| crystal | case | functional | remark | adsorption energy for molecular (undissociated) adsorption, negative if favourable [eV] |
|---|---|---|---|---|
| a-SiO2 with a surface OH coverage of 4.1 per nm² | HfCl4 adsorbed on a full inhibitor layer of (dimethylamino)dimethyl(octyl)silane (bound by SiMe2(nOct)(NMe2) + H* → SiC10H23* + C2H7N; 2.8 per nm²), 1.45 nm² supercell | r2SCAN+rVV10 | not checked against measurements; one patch of a glass that a learned potential made; the slab has a lower form | -0.66 |
| aminated m-HfO2(001) (3.8 μ-NH2 and 3.8 μ-OH per nm²) | MoOCl4 adsorbed, 1.06 nm² supercell | HSE06-D3(BJ)//r2SCAN+rVV10 | not checked against measurements; the slab has a lower form | -1.54 |